First-principles data

crystal & system & theory & remark & log10 of the forward rate constant in s⁻¹ (200 °C) & log10 of the forward rate constant in s⁻¹ (300 °C) & log10 of the forward rate constant in s⁻¹ (400 °C) & log10 of the backward rate constant in s⁻¹ (300 °C, per site at unit coverages) \\
\hline
RuO(Me-amd)* → RuO* + Me-amd* over Ru(0001) & Me-amd: N,N'-dimethylacetamidinate & harmonic transition-state theory on r2SCAN+rVV10//rev-vdW-DF2 & the same calculation in rev-vdW-DF2 missed its lab check on barriers & 7.3 & 8.5 & 9.4 & 8.3 \\